According to DD-PBE0 on HSE06 geometries, silver on the magnesium site in magnesium monoxide in Fm3̄m, cubic (charge +2, spin 1/2, about D4h symmetry, nucleus: Mg with 6 O at 2.05 to 2.17 Å, 3.03 Å from the atom with the most spin, mean of 8 alike) (remark: the sign means little, as η is near 1) has a ²⁵Mg nuclear quadrupole coupling constant of -2.14 MHz.
At the r2SCAN on HSE06 geometries level, Al on Si's site next to Mg on Si's site in 4H-SiC in P63mc (4H polytype, charge -1, spin 1, on the hexagonal site of Si and the quasi-cubic site of Si, about Cs symmetry, nucleus: Mg with 4 C at 2.06 to 2.15 Å, part of the defect, 2.13 Å from the atom with the most spin) shows a ²⁵Mg nuclear quadrupole coupling constant of -12.8 MHz and a ∫(ρ↑ − ρ↓) dV over the atom's Voronoi cell of 0.106 electrons.